Ba2CaMgN8 (C2); r2SCAN (remark: doubtful: the cell and its end members may not have kept one structure); mixing energy relative to BaCaN4 and BaMgN4 in the C2 structure 33.27 meV per atom